First-principles data

Crystal  System  Method  Remark  Apparent activation energy relative to the separated neutral site and gas-phase HF [eV]
regular Si-N bond adjacent to the Si3N4/Si(001) interface  0.5 Å into the Si from interface 1, total charge 0, reaction: among the atoms of Si-N + HF, a step that breaks F-H and forms Si-F and N-H  r2SCAN  one path at one site in one model; a more direct path may be much lower; not checked against measurements  0.51